formula  space group  case  functional  remark  result  measured
In2PdMg5  I4/mmm  -  HSE12s  -  mean density of states in a window of roughly ±0.4 eV centred on EF 0.374 states/eV per atom  -
AlIn5AsP5  R3  -  DFT-r2SCAN  -  volume 25.2 Å^3/atom  -
ZnBaOS(11-20)  P3m1  d_slab = 6.0 Å  HSE12  -  calculated smallest valence-to-conduction band gap at the same k-point 3.913 eV  -
Ga2Ti3N(001)  P4132  d_slab = 8.5 Å  DFT-HSE06  -  mean density of states in a window of roughly ±0.2 eV centred on EF 0.382 states/eV per atom  -
ordered CdSnP1.5As0.5  C2  -  r2SCAN+rVV10  -  electron band mass 0.05 m0  -
SrCaAuN  Cmcm  -  PET-OMAD-S+D3(BJ) (machine-learned potential)  without LO-TO splitting  maximum zone-center phonon frequency (no LO-TO splitting) 432 cm-1  -
WTiB2(110)  Amm2  d_slab = 5.5 Å  DFT-PBEsol  -  average nearest-neighbor distance 2.045 Å; distance between the top and bottom atomic planes of the slab 4.396 Å; minimum nearest-neighbour distance 1.788 Å  -
Zr3Te  P4/mmm  (110) surface, 5.2 Å film  DFT-HSE06  doubtful: it includes the strain energy of another functional's geometry  surface formation energy 1.30 J/m²  -
RuV8  I4/mmm  -  MACE-MPA-0 (machine-learned potential)  -  volume 13.4 Å^3/atom  -
Bi2SnGa2  I4/mmm  substitutional Sb on the Bi site, site fraction 1/10  MS-PBEl  -  mean density of states in a window of roughly ±0.4 eV centred on EF 0.515 states/eV per atom  -
Cu4PdPt4  I4/mmm  neutral Cu vacancy defect, 27-atom supercell, referenced to the pure elements  DFT-HSE06  doubtful: it includes the strain energy of another functional's geometry  ΔEf 1.49 eV  -
Zn2IrSr  P63/mmc  substitutional Al on the Zn site, site fraction 1/16  DFT (LDA)  doubtful: it includes the strain energy of another functional's geometry  energy of substitution -0.77 eV  -
NaRb2AsF6  Fm-3m  neutral As vacancy defect, 40-atom supercell, referenced to the pure elements  DFT (LDA)  doubtful: it includes the strain energy of another functional's geometry  ΔEf 5.91 eV  -
Ga3MnCa3Ge2  -  film with its surfaces parallel to the (10-10) planes, about 12 Å thick, orientation given in the ordered crystal's axes, with magnesium in place of the outermost calcium  DFT-PBEsol  -  E_vac − EF 4.01 eV  -
PrTiGe  P4/nmm  (100) surface, 8.0 Å film  DFT-PBEsol  -  average nearest-neighbor distance 2.706 Å; distance between the top and bottom atomic planes of the slab 6.488 Å; minimum nearest-neighbour distance 2.577 Å  -
Ru2TaGe  -  film with its surfaces parallel to the (100) planes, thickness ≈ 8 Å, indices referred to the ordered cell  DFT-HSE06  -  mean density of states in a window of roughly ±0.2 eV centred on EF 0.625 states/eV per atom  -
TiZrAs  -  film with its surfaces parallel to the (100) planes, thickness t ≈ 8 Å  MS1  -  E_vac − EF 3.64 eV  -
trirutile V2WO6  -  -  SOGGA  -  magnetization M 0.44 Bohr magnetons per atom  -
CrTi5N6  C2/m  -  DFT-PBEsol  not the ground state  magnetization M 0.17 Bohr magnetons per atom  -
D022 Al3Ta  -  substitutional W on the Ta site, site fraction 1/9  DFT-r2SCAN  -  a-axis lattice constant 3.831 Å; unit-cell edge length c 8.474 Å; mean dopant–neighbour distance over the 12 closest atoms 2.801 Å; relative change in volume per atom -0.630 %  -
ordered Mg0.4Cd0.2Zn0.4Se(100)  Imm2  d_slab = 8.2 Å  MACE-MPA-0 (machine-learned potential)  -  surface formation energy 0.34 J/m²  -
RuNb5  P4/mmm  -  vdW-DF3-opt2  -  mean density of states in a window of roughly ±0.4 eV centred on EF 0.835 states/eV per atom  -
Pd5Al3  Pbam  Au substituting for Pd (next to 5 Al and 7 Pd), 1 in 20  rMS-RPBEl  doubtful: it includes the strain energy of another functional's geometry  energy of substitution 0.69 eV  -
TiPt2Cu  P4/mmm  -  DFT-PBEsol  without LO-TO splitting  maximum zone-center phonon frequency (no LO-TO splitting) 264 cm-1  -
RuI3  P63/mcm  substitutional Co on the Ru site, site fraction 1/6  r2SCAN+rVV10  doubtful  spin polarization near EF -16.91 %; cell spin magnetic moment 0.989 μB; maximum local spin moment 0.728 μB  -
TiSiO4  P63mc  -  DFT-PBEsol  -  electron band mass 2.76 m0  -
InRhZrMg  F-43m  substitutional Sc on the Zr site, site fraction 1/16  DFT-r2SCAN  -  energy of substitution 0.16 eV  -
ordered BeZn0.5Cd0.5S0.5Te1.5  C2  -  DFT-PBEsol  -  volume 24.0 Å^3/atom  -
Sc7Hf2  P-31m  Y substituting for Sc (next to 2 Hf and 10 Sc), 14.3% Y  DFT-r2SCAN  -  a-axis lattice constant 5.655 Å; unit-cell edge length c 8.102 Å; mean dopant–neighbour distance over the 12 closest atoms 3.315 Å; relative change in volume per atom 3.133 %  -
Mg2GeO4  Pbam  -  DFT (LDA)  -  calculated band gap Eg 3.52 eV  Mg2GeO4 (spinel, Fd-3m): optical gap 5.1 eV (film, spectroscopic ellipsometry)
AuCo2Zr2  P4/mbm  -  DFT (LDA)  doubtful: it includes the strain energy of another functional's geometry  ΔHf -0.50 eV atom⁻¹  -
Zn2PdLaSi(100)  Imm2  d_slab = 8.5 Å  DFT-PBEsol  -  surface formation energy 1.23 J/m²  -